* Pd GB diffusion in fcc Au (along the Σ7 (321)[-111] symmetric tilt GB): DFT (r2SCAN) (remark: this method missed its lab check) relative energy of substitutional Pd, referenced to the most stable Pd state there 0.00 eV, E(Pd_Au + V_Au pair) − E(most stable Pd state there) 0.34 eV, relative energy of the Pd interstitial or interstitialcy, referenced to the most stable Pd state there 0.62 eV